First-principles data

Within PET-OMat-S (machine-learned potential), a neutral Sc antisite on the Al site in tetragonal AlScY2N4 (I-4) (40-atom cell, from the pure elements) is found to have a defect formation energy of -0.96 eV.
A neutral missing Ta atom (15-fold site) in monoclinic IrTa4C2 (P2_1/m) (28-atom cell, from the pure elements) was studied in r²SCAN, where its defect formation energy equals 3.72 eV.
A neutral Cu vacancy in TlCuMnSe2 (I-4m2) (25-atom cell, from the pure elements) was studied in HSE (remark: not the ground state; doubtful: it includes the strain energy of another functional's geometry), where its defect formation energy equals 0.79 eV.
A neutral missing Cu atom in cubic BiSnCu (F-43m) (24-atom cell, from the pure elements) was studied in PBEsol+SOC (remark: doubtful: it includes the strain energy of another functional's geometry), where its defect formation energy equals -0.13 eV.
A neutral Si vacancy (site 4 of 4) in SnSi4 (Imma) (50-atom cell, Si-rich) was studied in GGA-PBEsol (remark: doubtful: it relaxed to a cell whose proportions differ from the given one's by over 8%), where its defect formation energy equals 1.70 eV.
The neutral La self-interstitial in trigonal IrLaSr (P3m1) (27-atom cell, from the pure elements) was studied in GGA-PBEsol, where its defect formation energy equals 0.73 eV.
The neutral Te self-interstitial in monoclinic Hg6MgTe7 (Cm) (42-atom cell, from the pure elements) was studied in PBEsol+D3(BJ) (remark: doubtful: it includes the strain energy of another functional's geometry), where its defect formation energy equals 1.03 eV.
A neutral missing In atom (site 1 of 2) in monoclinic GaInN2 (Cc) (32-atom cell, from the pure elements) was studied in r²SCAN, where its defect formation energy equals 6.00 eV.